DFT results

Sr₃Zn₄Sn₂ in C2/m by r²SCAN => elastic constant C44 37.2 GPa, elastic constant C55 20.8 GPa, elastic constant C66 35.7 GPa, elastic constant C15 -19.2 GPa, elastic constant C25 3.4 GPa, elastic constant C35 -12.1 GPa